{"formula": "a free-standing (110) film of 6 cation layers cut from tetragonal (P42/nmc) Hf0.5Zr0.5O2", "case": "indexed on a 3.6 × 3.6 × 5.2 Å cell, Hf and Zr in alternate planes, at -1.5% biaxial strain, bare", "xc": "LDA on r2SCAN+rVV10 geometries", "remark": "not checked against measurements", "total energy of the uncleaved crystal at matching strain relative to that of undeformed monoclinic bulk (space group P21/c) [meV per cation]": 74.3}